DFT results

We ran the Wannier-Mott model (on r²SCAN's masses and permittivity) on rhombohedral LiBiS2 (R-3m, #166) (remark: by the Wannier-Mott model) and found that its calculated exciton binding energy Eb accounted for in the optical band gap is 0.05 eV. When Pb4Hf3TiO12 (Pm) is calculated with G0W0 with the Bethe-Salpeter equation (from r²SCAN) (remark: only a ceiling), the calculated exciton binding energy Eb accounted for in the optical band gap is 0.39 eV. We ran the Wannier-Mott model (on r²SCAN's masses and permittivity) on rhombohedral SrHg3Ti4O12 (R3, #146) (remark: by the Wannier-Mott model) and found that its calculated exciton binding energy Eb accounted for in the optical band gap is 0.14 eV. When GaAlP2 (Pna21) is calculated with the Wannier-Mott model (on r²SCAN's masses and permittivity) (remark: by the Wannier-Mott model), the calculated exciton binding energy Eb accounted for in the optical band gap is 0.03 eV. When cristobalite-like GeSe2 (I-42d) is calculated with the Wannier-Mott model (on r²SCAN's masses and permittivity) (remark: by the Wannier-Mott model), the calculated exciton binding energy Eb accounted for in the optical band gap is 0.05 eV. When triclinic YMg5Al9C10 (P1, #1) is calculated with the Wannier-Mott model (on r²SCAN's masses and permittivity) (remark: by the Wannier-Mott model), the calculated exciton binding energy Eb accounted for in the optical band gap is 0.06 eV.